Relaxed structures from a DFT study of these cases:
- La on Si's site with added H near the interface of nitrided SiO2 on the polar faces of 4H-SiC
- La on Si's site near the interface of nitrided SiO2 on the polar faces of 4H-SiC

They can include metastable forms and reference structures, such as a clean host or a free molecule. Learned potentials proposed many of the starting structures, and made any amorphous part.

A periodic cell (C83H3LaN13O62Si121, charge -1), relaxed in HSE06:
283
Lattice="11.0972 0 0 -0.4268 11.089 0 -0.4669 -0.38 26.8402" pbc="T T T"
C 7.988 0.708 0.547
C 2.025 2.067 0.728
C 3.284 7.299 0.699
C 0.201 7.954 0.687
C 10.126 2.947 0.811
C 6.331 6.53 0.76
N 5.001 1.385 0.933
C 1.21 5.067 0.874
N 8.37 8.795 0.899
N 5.401 9.574 0.881
N 10.54 10.978 0.908
N 7.089 3.619 0.976
N 4.189 4.292 0.985
N 9.243 5.835 1.014
N 2.446 10.257 0.954
Si 9.727 1.141 1.323
Si 5.021 7.864 1.305
Si 1.987 8.558 1.345
Si 10.042 9.296 1.31
Si 7.099 10.014 1.27
Si 1.573 0.33 1.376
Si 6.677 1.911 1.356
Si 3.756 2.596 1.38
Si 0.761 3.341 1.44
Si 8.768 4.147 1.441
Si 5.837 4.788 1.446
Si 2.941 5.525 1.438
Si 8.041 7.086 1.417
Si 4.134 10.766 1.38
Si -0.166 6.258 1.476
C 9.678 1.143 3.218
C 6.706 1.865 3.238
C 4.987 7.782 3.209
C 1.986 8.504 3.235
C 10.121 9.247 3.214
C 7.123 10.038 3.188
C 1.573 0.387 3.255
C 3.708 2.599 3.265
C 0.74 3.343 3.298
C 8.822 4.099 3.299
C 5.85 4.841 3.304
C 2.878 5.574 3.298
C -0.126 6.297 3.317
C 7.971 7.067 3.283
C 4.137 10.742 3.258
Si 6.274 0.151 3.883
Si 3.28 0.876 3.901
Si 0.296 1.611 3.893
Si 8.399 2.364 3.89
Si 5.425 3.1 3.897
Si 2.449 3.839 3.918
Si 10.537 4.572 3.922
Si 7.549 5.339 3.928
Si 4.576 6.073 3.917
Si 1.584 6.792 3.913
Si 9.682 7.545 3.908
Si 6.692 8.309 3.871
Si 3.704 9.014 3.875
Si 0.717 9.748 3.883
Si 8.831 10.495 3.851
C 8.828 10.489 5.747
C 6.275 0.149 5.774
C 3.283 0.88 5.785
C 0.294 1.614 5.776
C 8.4 2.366 5.771
C 5.434 3.106 5.772
C 2.441 3.843 5.79
C 10.533 4.583 5.788
C 7.547 5.337 5.801
C 4.571 6.073 5.799
C 1.579 6.792 5.793
C 9.678 7.541 5.782
C 6.686 8.294 5.774
C 3.705 9.011 5.772
C 0.721 9.745 5.772
Si 1.576 0.378 6.423
Si 9.675 1.127 6.38
Si 6.699 1.871 6.415
Si 3.733 2.61 6.392
Si 0.719 3.352 6.391
Si 8.822 4.096 6.404
Si 5.844 4.833 6.424
Si 2.866 5.567 6.423
Si -0.138 6.312 6.41
Si 7.97 7.06 6.42
Si 4.985 7.795 6.428
Si 1.998 8.514 6.416
Si 10.108 9.259 6.399
Si 7.124 10.01 6.412
Si 4.142 10.74 6.408
C 9.662 1.13 8.237
C 3.751 2.616 8.243
C 0.708 3.365 8.247
C 1.578 0.376 8.311
C 6.693 1.875 8.301
C 8.814 4.103 8.272
C 5.838 4.833 8.308
C 2.868 5.563 8.301
C -0.145 6.321 8.283
C 7.969 7.055 8.307
C 4.983 7.789 8.319
C 1.996 8.502 8.291
C 10.105 9.252 8.267
C 7.124 10.004 8.304
C 4.151 10.738 8.285
Si 2.038 2.147 8.839
Si 10.087 2.849 8.849
Si 10.92 -0.107 8.902
Si 7.973 0.644 8.934
Si 4.979 1.373 8.93
Si 7.119 3.603 8.932
Si 1.148 5.104 8.895
Si 9.256 5.818 8.927
Si 6.264 6.556 8.947
Si 0.285 8.04 8.937
Si 8.409 8.78 8.943
Si 2.46 10.209 8.943
Si 4.136 4.325 8.953
Si 3.275 7.284 8.966
Si 5.416 9.509 8.96
C 2.118 2.416 10.589
C 10.081 2.851 10.701
C 2.633 10.027 10.745
C 10.235 10.921 10.69
C 7.913 0.663 10.832
C 4.953 1.372 10.838
C 7.127 3.607 10.826
C 1.132 5.172 10.766
C 9.259 5.813 10.827
C 6.271 6.552 10.841
C 0.274 8.054 10.848
C 8.386 8.743 10.84
C 4.184 4.359 10.868
C 3.286 7.229 10.874
C 5.458 9.482 10.866
Si 0.727 3.406 11.144
Si 9.634 1.153 11.399
Si 6.653 1.889 11.441
Si 8.858 4.072 11.421
Si 7.97 7.042 11.439
Si 3.708 2.659 11.453
Si 5.872 4.844 11.477
Si 2.843 5.531 11.488
Si -0.14 6.326 11.477
Si 4.982 7.756 11.494
Si 2.009 8.471 11.477
Si 10.067 9.276 11.451
Si 7.133 10.005 11.459
Si 4.164 10.699 11.467
La 1.555 0.462 11.748
C 0.74 3.252 12.887
C 9.743 1.176 13.326
C 6.672 1.895 13.316
C 8.897 4.059 13.339
C 7.994 7.064 13.309
C 3.652 2.597 13.426
C 5.896 4.838 13.39
C 2.813 5.512 13.424
C -0.141 6.264 13.423
C 4.959 7.731 13.42
C 1.942 8.523 13.403
C 10.132 9.335 13.409
C 7.109 10.023 13.353
C 4.088 10.734 13.414
Si 8.414 2.362 13.904
Si 2.193 3.756 13.897
Si -0.378 4.394 13.861
Si 7.654 5.332 13.918
Si 8.817 10.565 13.944
Si 6.248 0.175 13.963
Si 5.414 3.134 13.998
Si 4.543 5.97 14.047
Si 9.678 7.591 13.964
Si 6.692 8.274 13.969
Si 3.664 8.983 13.959
Si 0.341 1.865 14.117
Si 1.546 6.732 14.082
C 1.535 0.466 14.212
Si 3.304 0.905 14.255
Si 0.703 9.768 14.273
C 0.695 3.442 15.21
O 7.928 5.429 15.538
H 6.709 8.266 15.45
O 8.448 2.201 15.55
O 3.471 8.868 15.587
O 8.62 10.74 15.591
N 6.387 0.431 15.71
O 4.545 5.682 15.693
N 9.509 7.729 15.691
O 3.791 1.015 15.816
N 5.461 3.145 15.764
N 1.611 6.699 15.881
N 0.738 9.281 15.957
Si 8.007 0.764 16.185
H 0.677 3.48 16.296
Si 2.143 8.315 16.337
Si 5.22 1.525 16.363
Si 8.972 6.276 16.43
Si 5.02 4.513 16.73
O 10.316 5.38 16.735
Si -0.629 8.671 16.78
Si 0.587 6.165 17.195
O 6.098 5.193 17.742
O 7.997 0.888 17.769
O 3.921 3.92 17.818
O 8.221 6.745 17.755
O -0.003 7.566 17.801
O 2.636 8.249 17.857
O 9.751 9.603 17.895
O 5.111 1.612 17.987
Si 6.877 6.355 18.534
O 1.146 5.567 18.629
O 5.979 7.692 18.695
O 0.312 0.605 18.799
Si 4.05 2.594 18.751
O 2.607 1.883 18.889
Si 10.024 10.451 19.232
Si 7.653 0.4 19.257
O 2.066 10.329 19.311
O 6.064 10.349 19.3
Si 2.495 8.775 19.357
Si 1.77 0.673 19.506
Si 5.561 8.856 19.734
O 9.031 -0.209 19.802
O 7.434 5.822 19.949
Si 0.682 6.33 20.026
O 3.974 8.781 20.003
O 7.405 1.732 20.134
O 10.142 6.195 20.141
O 1.458 7.776 20.115
O 4.572 2.851 20.252
O -0.369 9.81 20.583
Si 8.799 5.511 20.758
O 8.914 3.883 20.855
O 1.487 0.836 21.109
O 6.258 8.479 21.134
Si 7.904 2.706 21.334
O 1.177 5.619 21.406
Si 5.111 2.632 21.751
Si 0.238 10.702 21.815
O 6.538 3.388 21.894
O 5.423 1.09 22.159
O 8.565 6.108 22.232
O 7.665 10.407 22.175
O 8.627 1.842 22.499
Si 6.642 9.214 22.499
O 10.565 0.132 22.746
O 3.991 3.132 22.784
O 1.269 9.94 22.805
Si 9.002 0.349 23.002
Si 1.28 5.772 23.004
O 5.35 9.832 23.236
O 7.339 8.148 23.444
Si 5.299 0.247 23.534
Si 7.728 6.597 23.498
O 2.322 6.92 23.451
O 1.831 4.373 23.564
O 6.394 5.702 23.684
O -0.105 6.117 23.748
O 3.745 0.214 23.893
Si 3.184 3.672 24.06
Si 2.042 10.372 24.166
O 8.656 0.032 24.569
O 4.572 7.325 24.654
O 6.168 0.87 24.769
O 4.193 4.696 24.796
Si 5.285 5.88 24.834
O 8.635 6.535 24.813
Si 2.979 7.528 24.787
O 2.552 9.058 24.926
O 1.517 0.151 25.129
O 2.651 2.543 25.084
Si 10.122 6.054 25.11
O -0.045 2.177 25.225
O 8.282 2.373 25.356
Si 7.622 0.87 25.516
O 9.979 4.476 25.479
Si 1.427 1.665 25.699
Si 9.74 2.918 25.84
O 2.547 6.723 26.133
O -0.299 7.15 26.132
O 6.1 5.91 26.216
H 0.786 4.69 26.625

A periodic cell (C83H3LaN13O62Si121, charge +1), relaxed in HSE06:
283
Lattice="11.0972 0 0 -0.4268 11.089 0 -0.4669 -0.38 26.8402" pbc="T T T"
C 7.98 0.717 0.558
C 2.017 2.075 0.74
C 3.274 7.302 0.694
C 0.194 7.959 0.679
C 10.119 2.956 0.82
C 6.321 6.536 0.761
N 4.992 1.397 0.948
C 1.202 5.072 0.886
N 8.36 8.806 0.904
N 5.389 9.586 0.891
N 10.533 10.989 0.922
N 7.081 3.629 0.989
N 4.179 4.299 1
N 9.233 5.842 1.02
N 2.436 10.268 0.966
Si 9.72 1.153 1.328
Si 5.01 7.872 1.296
Si 1.978 8.566 1.336
Si 10.034 9.305 1.303
Si 7.09 10.026 1.268
Si 1.564 0.342 1.384
Si 6.668 1.924 1.361
Si 3.745 2.605 1.388
Si 0.752 3.347 1.448
Si 8.762 4.157 1.443
Si 2.932 5.531 1.443
Si 8.031 7.095 1.41
Si 4.124 10.779 1.384
Si 5.827 4.795 1.453
Si -0.175 6.265 1.473
C 9.67 1.158 3.232
C 4.976 7.794 3.21
C 1.976 8.517 3.238
C 10.113 9.259 3.219
C 7.114 10.052 3.192
C 1.563 0.402 3.272
C 6.691 1.882 3.253
C 3.693 2.611 3.285
C 0.73 3.353 3.316
C 8.815 4.112 3.31
C 5.836 4.848 3.32
C 2.866 5.582 3.312
C -0.136 6.307 3.324
C 7.959 7.079 3.283
C 4.125 10.758 3.271
Si 8.822 10.509 3.846
Si 6.264 0.165 3.881
Si 3.267 0.891 3.915
Si 0.287 1.625 3.906
Si 8.386 2.379 3.891
Si 5.403 3.11 3.916
Si 2.437 3.849 3.932
Si 10.53 4.583 3.928
Si 7.537 5.353 3.923
Si 4.565 6.086 3.915
Si 1.574 6.805 3.908
Si 9.671 7.558 3.898
Si 6.682 8.322 3.86
Si 3.694 9.028 3.868
Si 0.709 9.765 3.885
C 6.267 0.169 5.777
C 3.268 0.897 5.817
C 0.285 1.634 5.806
C 8.383 2.387 5.78
C 5.395 3.116 5.815
C 2.424 3.857 5.822
C 10.527 4.596 5.811
C 7.531 5.353 5.803
C 4.559 6.09 5.806
C 1.568 6.81 5.795
C 9.666 7.559 5.779
C 6.677 8.312 5.769
C 3.697 9.031 5.772
C 0.713 9.771 5.79
C 8.82 10.509 5.75
Si 9.659 1.147 6.377
Si 6.683 1.889 6.415
Si 3.689 2.618 6.448
Si 0.711 3.365 6.419
Si 8.805 4.117 6.394
Si 5.828 4.849 6.421
Si 2.856 5.588 6.417
Si -0.15 6.335 6.396
Si 7.958 7.079 6.404
Si 4.979 7.815 6.413
Si 1.992 8.532 6.402
Si 10.097 9.278 6.385
Si 7.115 10.028 6.398
Si 4.139 10.757 6.401
Si 1.566 0.403 6.45
C 9.647 1.161 8.245
C 6.676 1.901 8.31
C 0.694 3.387 8.321
C 8.793 4.135 8.271
C 5.824 4.848 8.313
C 2.86 5.586 8.308
C -0.158 6.354 8.279
C 7.958 7.077 8.3
C 4.982 7.812 8.309
C 1.993 8.522 8.282
C 10.095 9.274 8.26
C 7.12 10.027 8.296
C 4.158 10.761 8.283
C 1.567 0.4 8.386
C 3.675 2.621 8.361
Si 10.043 2.885 8.837
Si 10.893 -0.092 8.894
Si 7.956 0.665 8.922
Si 4.976 1.386 8.946
Si 7.109 3.627 8.931
Si 1.135 5.16 8.875
Si 9.243 5.849 8.911
Si 6.255 6.576 8.93
Si 3.282 7.311 8.939
Si 0.282 8.074 8.916
Si 8.4 8.802 8.919
Si 5.421 9.527 8.949
Si 2.486 10.212 8.931
Si 1.959 2.151 8.995
Si 4.13 4.348 8.957
C 10.641 -0.135 10.678
C 10.024 2.905 10.707
C 2.739 9.981 10.711
C 7.919 0.687 10.82
C 4.986 1.372 10.849
C 7.132 3.637 10.843
C 1.12 5.258 10.769
C 9.259 5.856 10.826
C 6.272 6.564 10.826
C 3.315 7.228 10.842
C 0.291 8.111 10.842
C 8.391 8.765 10.819
C 2.052 2.436 10.919
C 4.184 4.358 10.861
C 5.499 9.488 10.861
Si 0.567 3.579 11.075
Si 9.628 1.177 11.376
Si 6.686 1.91 11.45
Si 8.841 4.141 11.444
Si 2.869 5.553 11.447
Si 7.959 7.077 11.412
Si 2.06 8.45 11.448
Si 10.049 9.303 11.424
Si 7.158 10.029 11.448
Si 3.807 2.656 11.504
Si 5.868 4.865 11.461
Si -0.161 6.4 11.475
Si 5.001 7.771 11.479
Si 4.225 10.697 11.469
La 1.582 0.224 11.726
C 1.336 2.734 12.387
C 9.783 1.216 13.273
C 6.752 1.919 13.324
C 2.825 5.511 13.345
C 7.99 7.107 13.277
C 7.149 10.05 13.343
C 3.802 2.591 13.445
C 8.93 4.132 13.406
C 5.9 4.851 13.366
C -0.146 6.344 13.431
C 4.972 7.734 13.408
C 1.98 8.529 13.375
C 10.161 9.385 13.38
C 4.145 10.737 13.411
Si 2.315 3.712 13.649
Si 0.437 1.778 13.835
Si 8.477 2.393 13.923
Si 7.606 5.392 13.879
Si 9.649 7.68 13.928
Si 3.7 8.993 13.948
Si 8.853 10.605 13.928
Si 6.305 0.197 13.968
Si 5.508 3.144 14.028
Si 4.55 5.966 14.031
Si 1.585 6.747 14.018
Si 6.696 8.309 13.957
C 1.597 0.424 14.211
Si 3.371 0.897 14.25
Si 10.524 4.718 14.26
Si 0.734 9.748 14.282
C 0.732 3.441 14.723
H 6.699 8.298 15.438
O 7.807 5.504 15.505
O 8.536 2.22 15.561
N 9.406 7.805 15.645
O 3.483 8.875 15.573
O 8.688 10.774 15.572
N 6.453 0.45 15.706
O 4.521 5.643 15.665
O 3.849 1.018 15.808
N 5.538 3.15 15.78
H 0.81 3.352 15.808
N 1.668 6.654 15.801
N 0.735 9.204 15.939
O 10.35 5.337 16.142
Si 8.069 0.782 16.198
Si 8.91 6.326 16.327
Si 2.168 8.277 16.299
Si 5.276 1.528 16.374
Si 5.025 4.501 16.733
Si 10.443 8.638 16.756
Si 0.615 6.081 17.04
O -0.151 7.365 17.645
O 6.086 5.209 17.732
O 8.053 0.883 17.776
O 3.924 3.879 17.798
O 8.353 6.532 17.784
O 2.592 8.146 17.816
O 9.805 9.523 17.93
O 5.161 1.604 17.989
O 1.032 5.439 18.492
Si 6.931 6.307 18.542
O 6.134 7.709 18.636
O 0.343 0.539 18.798
Si 4.068 2.556 18.754
O 2.646 1.798 18.857
Si 7.674 0.369 19.258
Si 2.509 8.687 19.322
O 2.088 10.241 19.291
O 6.069 10.332 19.256
Si 10.052 10.4 19.263
Si 1.808 0.599 19.501
Si 5.607 8.826 19.691
O 9.041 -0.275 19.79
O 4.012 8.66 19.899
O 7.424 5.776 19.968
Si 0.653 6.223 19.962
O 1.434 7.666 19.998
O 7.422 1.687 20.141
O 10.124 6.116 20.099
O 4.566 2.833 20.251
O -0.344 9.764 20.607
Si 8.793 5.452 20.774
O 8.916 3.832 20.855
O 1.535 0.774 21.099
O 6.269 8.475 21.107
Si 7.904 2.662 21.35
O 1.172 5.563 21.358
Si 5.107 2.605 21.757
Si 0.26 10.672 21.835
O 6.536 3.356 21.886
O 5.411 1.06 22.153
O 8.576 6.067 22.236
O 7.687 10.376 22.184
O 8.623 1.811 22.519
Si 6.648 9.191 22.489
O 10.58 0.129 22.739
O 3.99 3.106 22.785
O 1.278 9.911 22.831
Si 9.016 0.322 23.019
Si 1.278 5.741 22.97
O 5.354 9.807 23.219
O 2.314 6.895 23.427
O 7.33 8.109 23.422
Si 5.301 0.219 23.534
O 1.832 4.346 23.533
Si 7.73 6.565 23.5
O 6.401 5.664 23.695
O -0.102 6.093 23.725
O 3.754 0.182 23.917
Si 3.18 3.653 24.056
Si 2.047 10.348 24.195
O 8.673 0.017 24.587
O 4.562 7.298 24.638
O 6.179 0.846 24.76
O 4.186 4.675 24.796
Si 5.28 5.857 24.832
O 8.644 6.526 24.809
Si 2.968 7.494 24.775
O 2.54 9.023 24.945
O 2.643 2.534 25.088
Si 10.133 6.047 25.097
O 1.522 0.136 25.151
O -0.053 2.16 25.235
O 8.28 2.367 25.361
Si 7.626 0.862 25.516
O 9.989 4.472 25.485
Si 1.422 1.656 25.705
Si 9.738 2.916 25.842
O 2.546 6.693 26.131
O -0.295 7.146 26.126
O 6.087 5.902 26.222
H 0.779 4.69 26.638

A periodic cell (C83H3N13O62Si122), relaxed in r2SCAN:
283
Lattice="11.0972 0 0 -0.4268 11.089 0 -0.4669 -0.38 26.8402" pbc="T T T"
C 7.985 0.712 0.554
C 2.024 2.07 0.727
C 3.281 7.296 0.705
C 0.204 7.958 0.697
C 10.127 2.95 0.809
C 6.337 6.524 0.764
N 5.002 1.389 0.936
C 1.211 5.067 0.877
N 8.373 8.797 0.896
N 5.401 9.577 0.876
N 10.542 10.982 0.911
N 7.092 3.619 0.983
N 4.189 4.294 0.985
N 9.247 5.834 1.015
N 2.445 10.261 0.955
Si 9.728 1.147 1.322
Si 5.023 7.862 1.287
Si 1.989 8.561 1.342
Si 10.044 9.3 1.308
Si 7.101 10.019 1.263
Si 1.574 0.336 1.376
Si 6.678 1.914 1.362
Si 3.753 2.599 1.377
Si 0.761 3.342 1.441
Si 8.774 4.147 1.443
Si 5.838 4.786 1.448
Si 2.939 5.523 1.44
Si 8.046 7.086 1.411
Si 4.135 10.77 1.373
Si -0.162 6.259 1.478
C 9.683 1.147 3.227
C 4.989 7.782 3.203
C 1.987 8.509 3.241
C 10.124 9.252 3.223
C 7.126 10.041 3.192
C 1.575 0.392 3.267
C 6.706 1.869 3.255
C 3.707 2.601 3.275
C 0.743 3.344 3.31
C 8.829 4.1 3.311
C 5.85 4.837 3.315
C 2.876 5.571 3.308
C -0.124 6.297 3.329
C 7.976 7.068 3.285
C 4.137 10.745 3.26
Si 6.273 0.151 3.884
Si 3.283 0.881 3.91
Si 0.299 1.617 3.907
Si 8.404 2.365 3.9
Si 5.417 3.098 3.916
Si 2.448 3.837 3.935
Si 10.545 4.57 3.94
Si 7.552 5.34 3.929
Si 4.576 6.073 3.913
Si 1.586 6.797 3.918
Si 9.686 7.551 3.913
Si 6.695 8.309 3.862
Si 3.707 9.017 3.869
Si 0.72 9.755 3.89
Si 8.834 10.501 3.855
C 6.273 0.148 5.783
C 3.288 0.883 5.808
C 0.302 1.621 5.805
C 8.409 2.365 5.792
C 5.417 3.101 5.81
C 2.441 3.84 5.824
C 10.548 4.578 5.823
C 7.549 5.338 5.808
C 4.57 6.074 5.8
C 1.581 6.801 5.806
C 9.683 7.553 5.798
C 6.69 8.295 5.769
C 3.708 9.014 5.774
C 0.727 9.759 5.794
C 8.834 10.499 5.762
Si 1.586 0.395 6.441
Si 9.689 1.128 6.41
Si 6.703 1.87 6.416
Si 0.735 3.344 6.45
Si 8.826 4.099 6.414
Si 5.841 4.836 6.424
Si 2.866 5.572 6.43
Si -0.135 6.319 6.418
Si 7.972 7.065 6.417
Si 4.991 7.795 6.416
Si 2.006 8.525 6.422
Si 10.114 9.277 6.415
Si 7.126 10.01 6.405
Si 4.142 10.736 6.416
Si 3.711 2.603 6.453
C 1.599 0.401 8.342
C 9.695 1.131 8.294
C 6.705 1.871 8.298
C 0.726 3.356 8.35
C 8.812 4.111 8.284
C 5.831 4.833 8.307
C 2.862 5.567 8.311
C -0.145 6.332 8.292
C 7.97 7.065 8.309
C 4.99 7.786 8.305
C 2.006 8.522 8.313
C 10.116 9.287 8.304
C 7.129 10.007 8.297
C 4.147 10.728 8.311
C 3.707 2.597 8.352
Si 7.989 0.64 8.927
Si 5.01 1.361 8.943
Si 10.082 2.875 8.896
Si 7.109 3.604 8.923
Si 1.139 5.116 8.918
Si 9.252 5.83 8.929
Si 6.264 6.555 8.941
Si 3.287 7.287 8.949
Si 0.289 8.052 8.941
Si 8.414 8.79 8.938
Si 5.428 9.498 8.945
Si -0.107 -0.085 8.951
Si 2 2.121 9.043
Si 4.133 4.327 8.961
Si 2.445 10.233 8.96
C 9.966 2.898 10.732
C 8.016 0.633 10.815
C 5.075 1.316 10.826
C 7.065 3.606 10.808
C 1.116 5.239 10.762
C 9.245 5.837 10.833
C 6.268 6.544 10.838
C 3.293 7.256 10.846
C 0.278 8.098 10.839
C 8.426 8.797 10.834
C 5.444 9.468 10.847
C -0.073 -0.06 10.852
C 4.12 4.303 10.863
C 2.486 10.158 10.86
C 2.16 1.968 10.992
Si 9.717 1.171 11.406
Si 6.744 1.863 11.441
Si 8.74 4.106 11.425
Si 7.973 7.074 11.442
Si 1.677 0.271 11.533
Si 3.844 2.532 11.488
Si 0.252 3.812 11.522
Si 5.827 4.827 11.478
Si 2.83 5.545 11.459
Si -0.155 6.405 11.478
Si 4.989 7.744 11.491
Si 2.006 8.463 11.486
Si 10.123 9.325 11.479
Si 7.139 10.008 11.455
Si 4.184 10.695 11.471
C 1.413 2.673 12.15
C 9.771 1.196 13.278
C 6.748 1.873 13.313
C 8.794 4.085 13.332
C 7.985 7.079 13.309
C 7.145 10.016 13.344
C 3.835 2.55 13.388
C 5.887 4.829 13.392
C 2.809 5.466 13.361
C -0.158 6.369 13.416
C 4.971 7.701 13.414
C 1.991 8.438 13.375
C 10.128 9.335 13.393
C 4.188 10.677 13.366
C 1.674 0.299 13.516
Si 0.476 1.75 13.568
Si 2.315 3.635 13.562
Si 10.604 4.52 13.583
Si 8.456 2.375 13.919
Si 7.615 5.361 13.937
Si 3.701 8.954 13.936
Si 8.845 10.583 13.933
Si 6.301 0.156 13.954
Si 3.401 0.842 14.026
Si 5.502 3.112 14.016
Si 4.529 5.933 14.04
Si 9.653 7.629 13.971
Si 6.696 8.276 13.978
Si 1.561 6.695 14.07
Si 0.748 9.684 14.096
C 0.711 3.35 14.571
O 7.922 5.466 15.548
H 6.697 8.281 15.46
O 8.458 2.208 15.559
O 3.499 8.907 15.561
O 8.611 10.769 15.57
N 6.356 0.417 15.698
O 3.69 0.954 15.653
H 0.645 3.365 15.656
O 4.522 5.649 15.682
N 9.494 7.772 15.687
N 5.442 3.101 15.777
N 0.757 9.372 15.839
N 1.642 6.738 15.854
Si 7.979 0.776 16.194
Si 5.109 1.462 16.311
Si 2.153 8.377 16.296
Si 8.997 6.296 16.428
Si 5.018 4.49 16.733
O 10.372 5.401 16.658
Si -0.61 8.744 16.718
Si 0.615 6.21 17.172
O 6.106 5.196 17.719
O 0.029 7.632 17.728
O 7.967 0.884 17.775
O 3.921 3.908 17.823
O 8.265 6.72 17.778
O 2.613 8.338 17.823
O 9.787 9.666 17.848
O 4.951 1.512 17.928
Si 6.889 6.351 18.53
O 1.15 5.614 18.61
O 5.997 7.698 18.677
O 0.277 0.644 18.847
Si 4.011 2.572 18.753
O 2.535 1.949 18.943
Si 10.016 10.454 19.236
Si 7.636 0.387 19.27
Si 2.479 8.817 19.346
O 2.06 10.379 19.32
O 6.029 10.356 19.303
Si 1.737 0.708 19.555
Si 5.551 8.85 19.728
O 9 -0.271 19.795
O 7.423 5.814 19.953
Si 0.68 6.352 20.023
O 3.96 8.772 19.982
O 7.422 1.729 20.141
O 10.138 6.208 20.119
O 1.441 7.809 20.089
O 4.615 2.803 20.225
O -0.372 9.796 20.577
Si 8.8 5.518 20.757
O 8.923 3.89 20.862
O 6.242 8.468 21.132
O 1.466 0.828 21.163
Si 7.916 2.708 21.345
O 1.185 5.64 21.396
Si 5.122 2.614 21.746
Si 0.223 10.667 21.836
O 6.543 3.383 21.902
O 5.433 1.071 22.157
O 8.575 6.127 22.228
O 7.609 10.43 22.173
O 8.647 1.844 22.509
Si 6.614 9.211 22.501
O 10.539 0.073 22.766
O 3.982 3.12 22.759
O 1.258 9.896 22.818
Si 8.981 0.338 23.01
Si 1.29 5.78 23
O 5.314 9.808 23.248
O 2.345 6.92 23.448
O 7.336 8.159 23.446
Si 5.281 0.235 23.536
Si 7.729 6.606 23.496
O 1.829 4.372 23.557
O 6.395 5.703 23.673
O -0.099 6.131 23.739
O 3.721 0.219 23.879
Si 3.183 3.662 24.045
Si 2.035 10.356 24.173
O 8.637 0.022 24.579
O 4.585 7.317 24.7
O 6.146 0.864 24.776
O 4.199 4.68 24.787
Si 5.295 5.862 24.836
O 8.633 6.538 24.814
Si 2.987 7.521 24.797
O 2.569 9.056 24.946
O 1.506 0.135 25.137
O 2.648 2.534 25.076
Si 10.124 6.057 25.101
O -0.055 2.163 25.218
O 8.268 2.375 25.357
Si 7.605 0.871 25.517
O 9.982 4.475 25.469
Si 1.422 1.657 25.691
Si 9.733 2.918 25.83
O 2.523 6.699 26.128
O -0.292 7.153 26.126
O 6.128 5.867 26.215
H 0.788 4.691 26.627
